DFT results

Crystal  Space group  System  Theory  Remark  Result
alpha-aluminum oxide  R-3c, no. 167  substitutional phosphorus impurity at the oxygen site, charge -1, atom: O with 4 Al at 1.79 to 2.16 Å, 2.8 Å from the defect  r²SCAN  -  Bader charge of O (ground state) -1.67 e; change in the Bader charge of O (from the perfect crystal) 0.00 e
magnesium oxide (MgO)  Fm-3m, no. 225  substitutional gallium impurity at the magnesium site, defect charge of -1  r²SCAN  -  Bader charge of O (mean over 6 atoms 2.3 Å from the defect's centre) -1.64 e; Bader charge of Mg (mean over 9 atoms 3.0 Å from the defect's centre) 1.68 e; Bader charge of Mg (mean over 2 atoms 4.3 Å from the defect's centre) 1.66 e
hydroxylated wurtzite ZnO(0001) (5.6 bridging OH/nm²)  -  O atom (in C2H5O3Zn; bonded to O and C) of the adsorbed product of the step O-ZnEt* + O3 → O-Zn(CH2CH2-OOOH)* (earlier: ZnEt2 binds at O-H and loses Et as C2H6), adsorbate coverage of 0.92 per nm²  r2SCAN on r2SCAN+rVV10 geometries  the slab has an unscreened polarization field; the product may have lower forms; less sure, as electrons probably drifted into a level that the hole pulls down  Bader charge of O (with the core hole, counting its charge) -0.33 e; adsorbate's gain of Bader electrons with the core hole (which overstates the charge transfer) 0.32
rhombohedral perovskite LAO  -  complex of an interstitial hydrogen atom and a lanthanum vacancy, charge -2, atom: O with 1 H at 0.97 Å, 2 Al at 1.99 Å and 3 La at 2.72 to 3.13 Å, 1.0 Å from the defect  r²SCAN  -  Bader charge of O (ground state) -1.49 e; change in the Bader charge of O (from the perfect crystal) 0.06 e
hydroxylated α-cristobalite SiO2(101) (single silanols, 4.9 OH/nm²)  -  surface O atom (bonded to H and Si, and to Mg of the adsorbate; 0.1 Å above the adsorbate-free surface's top heavy atom) beside intact adsorbed Mg(EtCp)2, adsorbate coverage of 0.61 per nm²  r2SCAN on r2SCAN+rVV10 geometries  -  Bader charge of O (ground state) -1.51 e; Bader charge of O (with the core hole, counting its charge) -0.97 e
IGZO (InGaZnO4)  P2/m, no. 10  complex of a substitutional silicon impurity at the gallium site and a substitutional nitrogen impurity at the oxygen site, Ga and Zn ordered in rows, charge +2, on the O site with 2 Ga at 1.90 Å and 2 Zn at 1.99 to 2.34 Å, atom: O with 1 N at 1.59 Å, 1 Si at 1.82 Å and 1 In at 2.24 Å, 1.6 Å from the defect  r²SCAN  -  Bader charge of O (ground state) -1.00 e; change in the Bader charge of O (from the perfect crystal) 0.30 e
HfZrO4  Pc  Ga on Hf's site next to N on O's site, polar orthorhombic phase, Hf and Zr in alternate (001) planes, charge -2, on the O site with 2 Hf at 2.12 to 2.24 Å and 2 Zr at 2.15 to 2.26 Å  r²SCAN  -  Bader charge of O (one atom 2.2 Å from the defect's centre) -1.32 e; Bader charge of O (one atom 2.3 Å from the defect's centre) -1.32 e; Bader charge of O (one atom 2.4 Å from the defect's centre) -1.32 e; Bader charge of O (one atom 2.5 Å from the defect's centre) -1.29 e; Bader charge of Zr (one atom 2.6 Å from the defect's centre) 2.61 e; Bader charge of O (one atom 2.8 Å from the defect's centre) -1.33 e
titanium disilicide (TiSi2)  Cmcm, no. 63  diffusion of interstitial oxygen, at the highest-energy transition state for diffusion along [001], O coordinated by 3 Si and 1 Ti  r²SCAN  -  Bader charge of O -1.75 e; Bader volume of O 10.3 Å³
hydroxylated monoclinic HfO2(-111), with 2.3 terminal OH and 2.3 bridging OH per nm²  -  surface O atom (bonded to Hf, and to C of the adsorbate; accepting an H bond from O; level with the adsorbate-free surface's top heavy atom) beside reacted CH2 (turned into CH3 (with H from the slab, on O)), coverage 0.76 per nm²  r2SCAN on r2SCAN+rVV10 geometries  other products may be lower  Bader charge of O (ground state) -1.23 e; Bader charge of O (with the core hole, counting its charge) -0.72 e
TiN(111) with a complete O monolayer at the would-be N positions and 1/3 ML of H bound to O  -  surface O atom (bonded to H and 3 Ti; donating an H bond to Br; level with the adsorbate-free surface's top heavy atom) beside reacted HBr (split into Br (with no bond to the surface) and H (on O)), adsorbate coverage of 1.08 per nm²  r2SCAN on r2SCAN+rVV10 geometries  an idealized termination; other products may be lower  Bader charge of O (ground state) -1.33 e; Bader charge of O (with the core hole, counting its charge) -0.85 e
adsorbate-free Cu (111) facet  -  O atom (in O2S; bonded to S, and to Cu of the surface; one of 2 alike) of reacted SO2Cl2 (split into O2S (on Cu) and 2 × Cl (on Cu)), adsorbate coverage of 1.14 per nm²  r2SCAN on r2SCAN+rVV10 geometries  other products may be lower  Bader charge of O (ground state) -1.22 e; Bader charge of O (with the core hole, counting its charge) -0.80 e; adsorbate's gain of Bader electrons with the core hole (which overstates the charge transfer) 0.90
hexagonal La2O3  P-3m1  Si on La's site next to a vacancy of La, charge -2, atom: O with 3 La at 2.28 to 2.31 Å, 2.5 Å from the defect  r²SCAN  -  Bader charge of O (ground state) -1.33 e; change in the Bader charge of O (from the perfect crystal) 0.03 e
amorphous Al2O3 between W(110) electrodes  -  O atom (bonded to 1 Al at 1.77 Å and 1 W at 1.89 Å with an angle of 150°; 2.3 Å into the amorphous Al2O3 from the electrode's outer plane) in a stack  r²SCAN  one small model of the interface; the stack has a lower, rebuilt form  Bader charge of O (ground state) -1.39 e; gain of electrons on the atom with a core hole (in the bands within about 1 eV of the Fermi level) -0.02
bare (-111) surface of monoclinic ZrO2  -  surface O atom (bonded to H and 2 Zr; 0.1 Å above the adsorbate-free surface's top heavy atom) beside reacted HBr (split into Br (on Zr) and H (on O)), adsorbate coverage of 0.75 per nm²  r2SCAN on r2SCAN+rVV10 geometries  other products may be lower  Bader charge of O (ground state) -1.32 e; Bader charge of O (with the core hole, counting its charge) -0.84 e
β-silicon nitride  -  complex of a substitutional phosphorus impurity at the silicon site and a substitutional oxygen impurity at the nitrogen site, charge -2, on the N site with 3 Si at 1.73 Å, atom: O with 2 Si at 1.63 Å, part of the defect  r²SCAN  -  Bader charge of O (ground state) -1.63 e
hydroxylated rutile SnO2(110), with 4.7 terminal OH and 4.7 bridging OH per nm²  -  surface O atom (bonded to H and Sn; accepting an H bond from O; level with the surface's top heavy atom; one of 6 alike)  r2SCAN on r2SCAN+rVV10 geometries  -  Bader charge of O (ground state) -1.27 e; Bader charge of O (with the core hole, counting its charge) -0.78 e
GaN  F-43m  O on N's site at the intrinsic stacking fault on (111), charge +1  r²SCAN  -  Bader charge of O (on the site nearest the fault plane) -1.35 e; distance from O to its nearest atom (on the site nearest the fault plane) 2.03 Å; Bader charge of O (far from the fault) -1.34 e; distance from O to its nearest atom (far from the fault) 2.029 Å
pristine RuO2 (110) facet  -  surface O atom (bonded to 3 Ru; 1.2 Å below the surface's top heavy atom; one of 12 alike)  r2SCAN on r2SCAN+rVV10 geometries  -  Bader charge of O (ground state) -0.87 e; Bader charge of O (with the core hole, counting its charge) -0.64 e
Al  Fm-3m  cleavage through a sheet of interstitial O in the (111) plane, 3.63 O per nm² or 1 per 4 primitive cells of the plane, neutral cell, cut between atomic planes 2.30 Å apart, with O on the relaxed surface after cleaving  r²SCAN  -  Bader charge of O -1.77 e; shortest O-Al distance 1.84 Å; height of O above the outermost host atom 0.76 Å
adsorbate-free W (110) facet  -  O atom (in C8H8O2Ru; bonded to C, and to W of the surface; one of 2 alike) of reacted tricarbonyl(1,3-cyclohexadiene)ruthenium (split into C8H8O2Ru (on W) and CO (on W)), adsorbate coverage of 0.88 per nm²  r2SCAN on r2SCAN+rVV10 geometries  other products may be lower  Bader charge of O (ground state) -1.13 e; Bader charge of O (with the core hole, counting its charge) -0.75 e; adsorbate's gain of Bader electrons with the core hole (which overstates the charge transfer) 0.83; range of the initial-state O 1s shifts over the like atoms (highest less lowest) 0.10 eV
c-indium(III) oxide  -  complex of an interstitial fluorine atom and a substitutional tin impurity at the indium site, charge 0, on the In site with 6 O at 2.18 Å, atom: O with 1 Sn at 2.07 Å and 3 In at 2.16 to 2.28 Å, 2.1 Å from the defect  r²SCAN  -  Bader charge of O (ground state) -1.29 e; change in the Bader charge of O (from the perfect crystal) 0.00 e
Mo(110)-(2×1)-O (θ = 1/2, 3-fold hollow sites)  -  O atom (in O4Ru; bonded to Ru, and to 2 Mo of the surface) of reacted RuO4 (split into O3Ru (on Mo) and O (on Mo)), adsorbate coverage of 0.89 per nm²  r2SCAN on r2SCAN+rVV10 geometries  other products may be lower  Bader charge of O (ground state) -0.98 e; Bader charge of O (with the core hole, counting its charge) -0.71 e; adsorbate's gain of Bader electrons with the core hole (which overstates the charge transfer) 0.78
adsorbate-free Ru (0001) facet  -  O atom (bonded to C, and to Ru of the surface) of intact adsorbed EtCOOH, adsorbate coverage of 0.99 per nm²  r2SCAN on r2SCAN+rVV10 geometries  -  Bader charge of O (ground state) -1.20 e; Bader charge of O (with the core hole, counting its charge) -0.75 e; adsorbate's gain of Bader electrons with the core hole (which overstates the charge transfer) 0.56
zircon-type hafnium silicate  -  oxygen vacancy, defect charge of +2  r²SCAN  -  Bader charge of O (mean over 2 atoms 2.8 Å from the defect's centre) -1.48 e; Bader charge of O (mean over 2 atoms 3.0 Å from the defect's centre) -1.48 e; Bader charge of Si (one atom 3.3 Å from the defect's centre) 3.19 e; Bader charge of O (mean over 2 atoms 3.4 Å from the defect's centre) -1.48 e; Bader charge of O (one atom 4.2 Å from the defect's centre, the lower in value of 2 sorts there) -1.61 e; Bader charge of O (one atom 4.2 Å from the defect's centre, the higher in value of 2 sorts there) -1.44 e
tantalum nitride (TaN)  P-62m, no. 189  interstitial oxygen atom, lowest-energy site, O coordinated by 4 Ta and 6 N  r²SCAN  -  Bader charge of O -1.23 e; Bader volume of O 7.7 Å³
anatase (titanium dioxide)  -  substitutional germanium impurity at the titanium site, charge 0, atom: O with 1 Ge at 1.89 Å and 2 Ti at 1.92 to 2.03 Å, 1.9 Å from the defect  r²SCAN  -  Bader charge of O (ground state) -1.21 e; change in the Bader charge of O (from the perfect crystal) -0.04 e
O-covered Ir(111) (0.25 ML, fcc sites, 2×2)  -  surface O atom (bonded to Ir, and to Si of the adsorbate; 0.8 Å above the adsorbate-free surface's top heavy atom) beside reacted trisilylamine (split into H4NSi3 (on Ir and O) and 5 × H (on Ir)), adsorbate coverage of 0.98 per nm²  r2SCAN on r2SCAN+rVV10 geometries  other products may be lower  Bader charge of O (ground state) -1.30 e; Bader charge of O (with the core hole, counting its charge) -0.84 e
fluorinated β-Ga2O3(010), with 2.9 terminal F and 8.7 bridging F per nm²  -  surface O atom (bonded to 3 Ga; 1.6 Å below the surface's top heavy atom; one of 4 alike)  r2SCAN on r2SCAN+rVV10 geometries  the surface is metastable, as it has a lower form  Bader charge of O (ground state) -1.27 e; Bader charge of O (with the core hole, counting its charge) -0.77 e
bare Pt(111)  -  O atom (in O3Ru; bonded to Ru, and to Pt of the surface; one of 2 alike) of the adsorbed product of the step RuO4 → RuO3* + O*, coverage 0.94 per nm²  r2SCAN on r2SCAN+rVV10 geometries  the program warned about the relaxation's electronic state; the product may have lower forms  Bader charge of O (ground state) -0.68 e; Bader charge of O (with the core hole, counting its charge) -0.55 e; adsorbate's gain of Bader electrons with the core hole (which overstates the charge transfer) 0.90
bare Rh(111)  -  O atom (in C4H10AlO; bonded to C and Al, and to Rh of the surface) of reacted AlMe2(OiPr) (split into C4H10AlO (on Rh) and CH3 (on Rh)), coverage 1.01 per nm²  r2SCAN on r2SCAN+rVV10 geometries  other products may be lower  Bader charge of O (ground state) -1.30 e; Bader charge of O (with the core hole, counting its charge) -0.80 e; adsorbate's gain of Bader electrons with the core hole (which overstates the charge transfer) 0.52